Within DFT-r2SCAN, CrMo2Nb3C4N2 (C2/m, No. 12) (remark: not the ground state; doubtful: it includes the strain energy of another functional's geometry) is found to have an E_mix (ref. Nb3Mo2CrN6 and Nb3Mo2CrC6, both C2/m) of -2.523 meV per atom.